First-principles data

NaNbSeS (#187), (11-20) slab, 5.1-Å-thick slab by DFT (LDA) -> computed energy gap 0.00 eV